First-principles data

When atomic O adsorbed on fluorinated rutile TiO2(110), with 5.2 terminal F and 5.2 bridging F per nm² (surface coverage 0.87 /nm²) is calculated with ωB97M-V//r2SCAN+rVV10 (remark: not checked against measurements; depends on the slab's thickness; the surface is metastable, as it has a lower form), the Ead (negative values indicate attraction to the surface) is -1.06 eV and the adsorption energy relative to ½ O2 is 1.61 eV. We ran optB88-vdW//rev-vdW-DF2 on H2 adsorbed on Mo(110) with an Cl precoverage of 5.3 nm⁻² (surface cell area 1.12 nm²) (remark: the same calculation in rev-vdW-DF2 missed its lab check on clean surfaces) and found that its adsorption energy, with more negative values meaning stronger binding is -0.11 eV. When ZrCp(NMe2)3 adsorbed on Ru(0001), with a quarter layer of O in hcp hollows (2×2) (coverage 0.99 per nm², intact) is calculated with r2SCAN+rVV10 (remark: not checked against measurements), the Ead (negative values indicate attraction to the surface) is -2.43 eV. We ran ωB97M-V//r2SCAN+rVV10 on HBr on Si(111) whose top Si atoms each carry one Cl (adsorbed as the whole molecule, 0.87 per square nanometre) (remark: not checked against measurements) and found that its Ead (negative values indicate attraction to the surface) is -0.16 eV.